Simulation summary

With HSE06 ΔSCF on r2SCAN+rVV10 geometries, we obtain for a Si atom (in Cl5Si2; bonded to 3 Cl and Si) of reacted Si2Cl6 (split into Cl5Si2 (on O) and Cl (on Zn)) on hydroxylated wurtzite ZnO(0001), with 5.6 bridging OH per nm² (coverage 0.92 per nm²) (remark: its lab check passed, but had no case like this; the slab has an unscreened polarization field; the slab's own field lowers the top's lines by roughly 0.2 eV against the substrate's; other products may be lower) a Si 2p3/2 core-level binding energy (CLBE, from the surface's pre-adsorption vacuum level, aligned to one measured peak) of 106.64 eV.
Calculations on a surface Si atom (bonded to 3 Co and 3 Si, and to W of the adsorbate; level with the adsorbate-free surface's top heavy atom) beside reacted WCl6 (split into Cl5W (on Co and Si) and Cl (on Si)) on bare CoSi2(111), ending in a Si-Co-Si trilayer (coverage 0.91 per nm²) with r2SCAN ΔSCF on r2SCAN+rVV10 geometries (remark: its lab check passed, but had no case like this; other products may be lower) yield a Si 2p3/2 binding energy (referenced to the Fermi level, calibrated to one measured line) of 98.71 eV, a binding energy offset of the silicon 2p3/2 photoemission peak from the substrate's own peak of -0.68 eV, an initial-state Si 2p3/2 chemical shift referenced to the substrate signal of -0.34 eV and a core-hole screening contribution to the Si 2p3/2 BE shift relative to the substrate signal of -0.34 eV.
Calculations on a Si atom (bonded to 3 C and N; one of 2 alike) of intact adsorbed SiMe3(NHSiMe3) on clean Si0.5Ge0.5(100)-p(2×2) with buckled dimers (coverage 0.82 per nm²) with r2SCAN ΔSCF on r2SCAN+rVV10 geometries (remark: its lab check passed, but had no case like this; one random arrangement of the alloy) yield a Si 2p3/2 core-level binding energy (CLBE, from the surface's pre-adsorption vacuum level, aligned to one measured peak) of 106.53 eV, a binding energy offset of the silicon 2p3/2 photoemission peak from the substrate's own peak of 2.32 eV, an initial-state Si 2p3/2 chemical shift referenced to the substrate signal of 0.71 eV and a core-hole screening contribution to the Si 2p3/2 BE shift relative to the substrate signal of 1.61 eV.
Calculations on a Si atom (bonded to 2 H and 2 N) of intact adsorbed SiH2(NEt2)2 on bare Ru(0001) (coverage 0.63 per nm²) with RPBE ΔSCF on r2SCAN+rVV10 geometries (remark: its lab check passed, but had no case like this; at best metastable, as a reacted form is lower; a charge-transfer final state, so the main line may lie higher) yield a Si 2p3/2 binding energy (referenced to the Fermi level, calibrated to one measured line) of 101.11 eV.